Calculated properties

At the r2SCAN+SOC level, AlH₅C₆OCl₂ in P-1 shows a valence spin splitting of 0.00 meV, a valence spin splitting coefficient α of 0.00 eV Å, a conduction spin splitting of 0.00 meV and a conduction spin splitting coefficient α of 0.00 eV Å. According to r2SCAN+SOC, BaWN₃ in C2 has a valence spin splitting of 0.00 meV, a valence spin splitting coefficient α of 0.11 eV Å, a conduction spin splitting of 40 meV and a conduction spin splitting coefficient α of 0.36 eV Å. At the r2SCAN+SOC level, Ti₂NiPdSn₂ in Pm shows a valence spin splitting of 0.00 meV, a conduction spin splitting of 0.00 meV and a conduction spin splitting coefficient α of 0.09 eV Å. According to r2SCAN+SOC, KIn2TaCl8 in P-1 has a valence spin splitting of 0.00 meV, a valence spin splitting coefficient α of 0.00 eV Å, a conduction spin splitting of 0.00 meV and a conduction spin splitting coefficient α of 0.00 eV Å. According to r2SCAN+SOC, Mg₂NbN₃ in Cmc2₁ has a valence spin splitting of 8 meV and a conduction spin splitting of 0.00 meV. At the r2SCAN+SOC level, C₉H₁₄BrN in P2₁ shows a valence spin splitting of 2 meV and a conduction spin splitting of 0.00 meV. At the r2SCAN+SOC level, KLaCr₂O₈ in P2₁/c shows a valence spin splitting of 0.00 meV, a valence spin splitting coefficient α of 0.00 eV Å, a conduction spin splitting of 0.00 meV and a conduction spin splitting coefficient α of 0.00 eV Å. At the r2SCAN+SOC level, MgCN₂ in P6₃/mmc shows a valence spin splitting of 0.00 meV, a valence spin splitting coefficient α of 0.00 eV Å, a conduction spin splitting of 0.00 meV and a conduction spin splitting coefficient α of 0.00 eV Å. At the r2SCAN+SOC level, C₆H₁₁AlCl₂O in P-1 shows a valence spin splitting of 0.00 meV, a valence spin splitting coefficient α of 0.00 eV Å, a conduction spin splitting of 0.00 meV and a conduction spin splitting coefficient α of 0.00 eV Å. At the r2SCAN+SOC level, Ca₃Al₂P₄ in Pnnm shows a valence spin splitting of 0.00 meV, a valence spin splitting coefficient α of 0.00 eV Å, a conduction spin splitting of 0.00 meV and a conduction spin splitting coefficient α of 0.00 eV Å. According to r2SCAN+SOC, ZnSe3O9 in Cc has a valence spin splitting of 7 meV, a conduction spin splitting of 27 meV and a conduction spin splitting coefficient α of 0.18 eV Å. According to r2SCAN+SOC, BaCaAsH in P6₃mc has a valence spin splitting of 78 meV and a conduction spin splitting of 0.00 meV.